## rhombohedral Bi$_{2}$Te$_{3}$, zinc interstitial defect
r2SCAN+rVV10 results
distance between Zn and its nearest neighbor Te in the +2 charge state: 2.57 Å